Calculated properties

Q: What does DFT-HSE06 give for substitutional F on the O site in amorphous In-Zn-O (In:Zn = 2:1) (at an O site originally bonded to Zn at 1.87 Å, In at 2.04 Å, Zn at 2.05 Å) (remark: a learned potential made the glass; not checked against measurements; one site in one model)?
A: The O vacancy filling energy relative to ½F₂ (q = 0 empty, q = +1 filled, E_F at the CBM, negative if exothermic) is -4.07 eV and the O vacancy filling energy relative to ½F₂ (q = +2 empty, q = +1 filled, E_F at the CBM, negative if exothermic) is -4.93 eV.

Task: estimate the PBE0-D3(BJ)/SMD//B3LYP-D4 with no outer waters result for the aqueous equilibrium [Co(NH3)2(H2O)4]³⁺ + NH3 ⇌ [Co(NH3)3(H2O)3]³⁺ + H2O (remark: the same calculation in ωB97M-V/SMD missed its lab check; the method's mean absolute error on like measurements is 8.8 log units; a species may have a lower form).
Answer: log10 of the complex formation constant at 25 °C 12.7

Task: estimate the DD-RSH-CAM + a hydrogenic model with r2SCAN's band mass result for interstitial Cu in gamma-InSe [R3m] (remark: a lower state may be missing; less sure for a partly filled d or f shell; this method missed its lab check).
Answer: (+/0) defect level above the top of the valence band 1.43 eV and (+/0) defect level below the bottom of the conduction band 0.02 eV

Task: estimate the r2SCAN-D4//ωB97X-D3(BJ) result for the gas-phase dissociative electron attachment e⁻ + CuCl(NMe3) → Cu(NMe3) + Cl⁻ (remark: not checked against measurements).
Answer: thermochemical threshold E_th(0 K) 1.46 eV

Task: estimate the transition-state theory on r2SCAN+rVV10 result for benzoic acid adsorbed on methylated a-SiO₂ (SiOCH model) with 2.8 Si-CH₃ and 1.4 OH per nm² (1.45 nm² slab cell, gas phase at 10 Pa) (remark: not checked against measurements; one patch of a glass that a learned potential made; the slab may have a lower form).
Answer: log10(equilibrium coverage) of the molecularly adsorbed species at 250 °C, as a fraction of sites and with reactions neglected -6.1

Task: estimate the B3LYP-D4/C-PCM result for the first transition state in the aqueous cleavage of the Si-N bond of Si(NH2)3-NH2 (a cluster model of silicon nitride) by NH2OH (by its O) (3 further explicit waters, etchant at 1 mol/L, associative path; at this point: Si-O forms).
Answer: Si–N(leaving group) distance 1.845 Å, magnitude of the imaginary vibrational frequency 84 1/cm, incipient Si–O bond length 2.566 Å and angle between the forming bond and the leaving-group bond 72 °

Task: estimate the ωB97X-D3(BJ) result for gaseous Sn(OH)(Me-amd)⁺ (doublet, cation of: (N,N'-dimethylacetamidinato)(hydroxo)tin).
Answer: internuclear separation R(Sn–O) 1.968 Å, Sn(center)–N(ligand) distance 2.355 Å, angle between two Sn–N bonds 55 ° and N-Sn-O bond angle 83 °

Q: What does HSE06 on r2SCAN geometries give for a Ga atom (bonded to 5 O at 1.86 to 1.97 Å) in amorphous Ga2O3 (defect-free, quenched sample 3) (remark: such values missed their lab check; a learned potential made the glass)?
A: The C_Q (e²qQ/h) of ⁷¹Ga is 15.8 MHz.